First-principles data

Calculations on NH3 on fluorinated α-Al2O3(0001) with 15.3 bridging F/nm² (coverage 0.73 per nm², intact) with r²SCAN+rVV10 (remark: not checked against measurements) yield an adsorption energy (negative if bound) of -0.19 eV.